Computed values

crystal; system; theory; remark; activation energy Ea measured from the adsorbed state [eV]; saddle-point energy relative to the reactant asymptote [eV]; reverse activation barrier Ea,r with respect to the adsorbed products [eV]
α-cristobalite SiO2(101) with 4.9 single silanols per nm²; "reaction O-SiH(NMe2)2* + glycol → O-SiH(NMe2)(OCH2CH2OH)* + HNMe2 (co-reactant's ligand exchange; following O-H* + SiH(NMe2)3 → O-SiH(NMe2)2* + HNMe2; the grafted Si is bonded to one O of the surface), 1.63 nm² cell"; RPBE//r²SCAN+rVV10; r2SCAN+rVV10 missed its lab check on barriers; 1.25; 0.93; 1.59